Calculations on an ordered monolayer of the carboxylic acid C3H6O2 (R-COOH → RCOO* + ½ H2, R = ethyl) on bare NiAl(110) (4.33 molecules per nm², 1 per cell) with optB88-vdW on rev-vdW-DF2 geometries (remark: this kind of calculation missed its lab check; such changes were mostly too negative; noisy by about 0.05 eV) yield a ΔΦ of -1.89 eV.
With HSE06, we obtain for interstitial O near the interface of SiO₂ on the polar faces of GaN (5.1 Å into the GaN from interface 2, the N face, (000-1), of GaN against SiO2, bonded to 4 Ga at charge +2, bonded to 3 Ga at charge -2) (remark: one site in one model; one charge is only metastable; this method missed its lab check; includes rebonding) a Franck–Condon (vertical) charge transition level, -1 → 0, above the GaN valence band edge of 0.67 eV, an E_relax after vertical transition (-1 → 0) of 2.83 eV and a total mass-weighted displacement, 0/-1 of 10.7 amu^½ Å.
Calculations on the recoil ejection of AlBr2 from the surface of initially clean Al(111) with 4.8 Br atoms added per nm² (AlBr₂ kicked as a whole normal to and out of the surface, 1 Al-Al and 1 Al-Br bonds to the surface, Al lying 0.98 Å below the top atom, 0.83 nm² lateral cell, 0 K) with RPBE on r2SCAN geometries (remark: the same calculation in r2SCAN missed its lab check on differences between elements' cohesive energies) yield an E_removal (neutral AlBr₂ to infinite separation, unrelaxed) of 1.85 eV.
Calculations on a Be vacancy in wurtzite BeO (M_tot = 2 μ_B at q = 0, M_tot = 1 μ_B at q = -1) with DD-r2SCAN yield a (0/-1) defect level above the top of the valence band of 2.96 eV and a (0/-1) defect level below the bottom of the conduction band of 8.75 eV.
Calculations on a Ti interstitial defect in ZrSiO₄ (I4₁/amd, tetragonal) (using elemental reference phases for the atomic chemical potentials) with r2SCAN with HSE06 band edges (remark: a lower state may be missing; an unsure finite-size correction; not checked against measurements) yield a formation energy for EF in the middle of the band gap of 0.86 eV and a defect charge state q (EF at midgap) of 3 e.
With harmonic transition-state theory on r2SCAN+rVV10//rev-vdW-DF2, we obtain for the reaction Mo(N(CH3)2)4* → Mo(CH3NCH2)(N(CH3)2)3* + H* on Mo(321) precovered with 5.4 CH3 per nm² (1.67 nm² cell) (remark: the same calculation in rev-vdW-DF2 missed its lab check on clean surfaces' barriers; the layer rearranges into a higher form than its reference, and a lower one may exist; the search may have missed a lower arrangement of the layer; may be too fast, as any rise to the separated fragments isn't counted) a log10 k_fwd (s⁻¹) at 200 °C of 7.8, a log10 k_fwd (s⁻¹) at 300 °C of 8.8, a log10 k_fwd (s⁻¹) at 400 °C of 9.5 and a log10 of the reactive sticking coefficient at 300 °C, neglecting site blocking by the layer of 0.0.
Calculations on the gas-phase dissociative electron attachment e⁻ + ZrCl3(NMe2) → ZrCl3 + NMe2⁻ with CCSD(T)//ωB97X-D3(BJ) (remark: not checked against measurements) yield a 0 K thermochemical limit for the reaction of 3.48 eV.
With DD-r2SCAN, we obtain for Tc on the Mg site in MgO (Fm3̄m, cubic) (M_tot = 1 μ_B at q = 0, M_tot = 0 μ_B at q = -1) a (0/-1) defect level above the top of the valence band of 6.44 eV and a (0/-1) defect level below the bottom of the conduction band of 2.18 eV.
With r²SCAN, we obtain for MoSi2 (P6222) (C40 structure, in shear on (0001) along [-12-10], other stresses relaxed) (remark: this method missed its lab check; treated as a metal, though r2SCAN gives it a small gap) an ideal shear strength (first maximum of the true stress) of 26.8 GPa and a τ_ideal/G of 0.171.
Calculations on a complex of a H interstitial defect and an O vacancy in Cu₂O (Pn3̄m, cubic) (charge -1, C2v symmetry, local vibrational mode: the 2nd highest of 2) with PBEsol at r2SCAN's lattice yield a harmonic frequency calculated in the 72-atom host supercell with one k-point of 1055 cm^-1.
Calculations on SiH₃ on Si-terminated IrSi(011) (cell axes b < a < c) pre-covered with 5.7 F/nm² (periodic surface cell of 1.57 square nanometres) with RPBE//rev-vdW-DF2 (remark: the same calculation in rev-vdW-DF2 missed its lab check on clean surfaces; the surface itself rearranges; the layer rearranges into a lower form than its reference; an adsorbed state may be short-lived) yield an E_form using SiH₄ gas and H₂ gas as references of -0.86 eV.
Calculations on the reaction C2H2* → CHC* + H* on Ru/Si-terminated CsCl-type RuSi(110) precovered with 9.3 SiCl per nm² (0.97 nm² cell) with rev-vdW-DF2 (remark: this method missed its lab check on clean surfaces' barriers; the layer has a lower arrangement that the search missed; the surface itself rearranges; the layer rearranges into a lower form than its reference; the top lies below the separated reactants or products) yield a change in apparent activation energy relative to the clean surface, both measured from the gas phase of 1.00 eV.